Computed values

Compound, Case, Method, Isotropic ¹⁷O hyperfine coupling a [MHz], Axial ¹⁷O hyperfine coupling b (A∥ = a + 2b) [MHz], Quadrupole coupling eQVzz/h of ¹⁷O [MHz], Field-gradient asymmetry η, Net spin on the atom (in its Voronoi cell) [electrons], Net s spin on the atom (in its PAW sphere) [electrons]
alpha-quartz silica, "Cu-Mg pair (Cu_i–Mg_Si), charge +2, spin 3/2, about C1 symmetry, nucleus: O with 1 Si at 1.63 Å, 1 Cu at 1.85 Å and 1 Mg at 1.92 Å, 3.13 Å from the atom with the most spin", HSE06, -10.6, -4.53, 4.24, 0.70, 0.085, 0.004